Computed values

Calculations on the reaction Ta-N-H* + TiCl4 → Ta-N-TiCl3* + HCl (next cycle's ligand exchange; following N-H* + TaCl5 → N-TaCl4* + HCl and then N-TaCl4* + NH3 → N-TaCl3(NH2)* + HCl and then N-TaCl3(NH2)* + NH3 → N-TaCl2(NH2)2* + HCl and then N-TaCl2(NH2)2* + NH3 → N-TaCl(NH2)3* + HCl and then N-TaCl(NH2)3* + NH3 → N-Ta(NH2)4* + HCl; the grafted Ta is bonded to one NH of the surface) on β-Si3N4(0001) with respective NH2 and NH surface densities of 6.0 and 6.0 nm⁻² (slab area 1.50 nm² per cell) with HSE06-D3(BJ)//r²SCAN+rVV10 with a ωB97M-V cluster correction (remark: r2SCAN+rVV10 missed its lab check on barriers; a higher saddle may lie on the way; the saddle covers only a later part of the step) yield an activation barrier (from the start of the path) of 1.49 eV, a transition-state energy (relative to the separated reactants) of -0.85 eV and an overall barrier (largest rise from any state to a later one, desorption included) of 1.62 eV.
Calculations on the etch step (*O)2SiF2 + HF(g) + H2O(g) → (*O)SiF3 + *OH + H2O(g) (HF breaking the Si-O back bond, with H2O as the proton's relay; once the site has reacted with 1 HF) on amorphous SiO2 surface bearing 1.4 free OH groups per square nanometer (fourfold-coordinated Si, initially 1.58/1.58 Å from its F neighbors and 1.59/1.60 Å from its O neighbors, 1.60 Å bond dissociates, 1.45 nm² simulation cell) with RPBE//r²SCAN+rVV10 (remark: r2SCAN+rVV10 missed its lab check on barriers; a higher saddle may lie on the way; one patch of a glass that a learned potential made; one site of one small amorphous model; the saddle covers only a later part of the step; the saddle may be that of another motion; the surface is metastable, as it has a lower form) yield an activation barrier (from the adsorbed state) of 0.64 eV and a transition-state energy (relative to the separated reactants) of 0.08 eV.
With HSE06-D3(BJ)//r²SCAN+rVV10, we obtain for the reaction O-H* + Ta(NMe2)5 → O-Ta(NMe2)4* + HNMe2 (first ligand exchange) on OH- and H-passivated Si(100)-2×1 with one of each per dimer, lined up on opposite sides of the dimer row (slab area 1.18 nm² per cell) (remark: r2SCAN+rVV10 missed its lab check on barriers) an activation barrier (from the adsorbed state) of 0.05 eV, a transition-state energy (relative to the separated reactants) of -0.87 eV, a reverse barrier (from the adsorbed products) of 1.46 eV and an overall barrier (largest rise from any state to a later one, desorption included) of 0.85 eV.
Calculations on the reaction SiH2Cl2(g) + Cl* → H* + SiHCl3(g) (exchange with a surface group; the two bonds swap partners) at a surface Ge atom on Cl-covered Ge(001)-2×1 (periodic surface cell, 2.56 nm²) with RPBE//r²SCAN+rVV10 (remark: not checked against measurements) yield an activation barrier (from the adsorbed state) of 1.89 eV, a transition-state energy (relative to the separated reactants) of 2.13 eV, a reverse barrier (from the adsorbed products) of 1.61 eV and an overall barrier (largest rise from any state to a later one, desorption included) of 2.13 eV.